First-principles data

| crystal | symmetry | method | computed bandgap energy [eV] |
|---|---|---|---|
| TiHf$_2$N$_3$ | C2/m, no. 12 | DFT-PBEsol | 0.00 |